Calculated properties

With r2SCAN+rVV10, we obtain for a freestanding (011)-oriented ZrO2 thin film 8 cation layers thick, cut from the ferroelectric orthorhombic Pca2_1 phase (polarization along c, NH3 adsorbed on both sides, 3 per side per 38 Å² surface cell) (remark: not checked against measurements; it may have no barrier to the lower form; only metastable) a cation layer 7–8 spacing (numbering from the +P face) of 1.692 angstrom.